First-principles data

GeSiO4 (space group Cmmm), nitrogen at the oxygen position (N_{O}) (next to 1 Ge and 2 Si), +2% equibiaxial strain parallel to (001), a {001} plane of the underlying tetragonal lattice, N doping level 12.5% by DFT-PBE => M_tot per cell 1 μ_B, largest local spin magnetic moment μ_spin 0.578 μ_B
CSi3 (space group Pm), arsenic at the silicon position (As_{Si}) (site 9 of 9), 1/18 substitution by DFT-PBEsol => substitution energy 1.31 eV
InGaS2 (space group R3m) by rev-vdW-DF2 => conduction-band effective mass 0.15 mₑ
SnCu, (10-10) film, thickness ≈ 11 Å, Pt substituted for the outermost Sn by DFT-PBEsol => work function Φ 4.17 eV
SiGe (space group Pm) by GFN1-xTB (tight binding) => volume 23.1 Å^3/atom
ScInN2, (100) film, about 10 Å thick ({110} on the underlying cubic axes) by DFT-PBEsol (remark: doubtful) => work function Φ 3.99 eV
SnBiSbTe4 (space group C2/m), sheet, layer count 2 by DFT (r2SCAN) => IP 4.89 eV
CdBiS2Br (space group C2/m), (010) surface, 6.0 Å film by HSE06@PBE => IP 6.32 eV
MgGe2O5 (space group Cmcm) by DFT (r2SCAN) => bulk modulus B 188 GPa
elemental lithium (space group R-3m), neutral lithium self-interstitial (Li_{i}), +2% biaxial strain in the (111) plane, 36-atom supercell by DFT (LDA) => electronic DOS in a window of about ±0.4 eV centered on the Fermi energy 0.454 states/eV per atom
Si4C3Ge (space group I-42m), P substituting for C (site 1 of 2), 1 in 12 by rSCAN (remark: doubtful: it includes the strain energy of another functional's geometry) => substitution energy 0.05 eV
silicon(IV) oxide (space group I-4), neutral silicon vacancy (V_{Si}), 36-atom cell, O-rich growth conditions by DFT-PBE (remark: doubtful: it includes the strain energy of another functional's geometry) => defect formation enthalpy ΔHf 4.83 eV
IrPd (space group R-3m), (11-20) surface plane, d_slab = 5.4 Å by DFT-PBEsol => electronic DOS in a window of about ±0.2 eV centered on the Fermi energy 1.615 states/eV per atom
CaGa2 (space group P6_3/mmc), (10-10) surface plane, d_slab = 15.7 Å by DFT-PBE => electronic DOS in a window of about ±0.2 eV centered on the Fermi energy 0.509 states/eV per atom
Mg4SnSiO8 (space group F-43m) by MACE-MPA-0 (machine-learned potential) => VRH shear modulus G 80.67 GPa, Hill-averaged Young's modulus 206.8 GPa, highest Γ-point phonon frequency of the simulation cell 755.0 cm-1, mixing energy relative to Mg2SiO4 and Mg2SnO4 in the Fd-3m structure 21.63 meV per atom
ZrPtSi2 (space group Pmc21) by DFT-PBE (remark: doubtful: it includes the strain energy of another functional's geometry) => E_f -0.58 eV per atom